Calculated properties

HSE gives an added Al atom (bonded to 3 N at 1.75 to 1.81 Å; 1.8 Å into the amorphous Si3N4 from the interface) at a Si dangling bond (backed by three N) with Al in place of the Si (charge 0; 1.8 Å into the amorphous Si3N4 from the interface) in a stack of SiO$_2$-covered Si$_3$N$_4$ (remark: one small model of the interface) a ground-state intrinsic atomic orbital charge q$_{IAO}$ of Al of 1.26 e.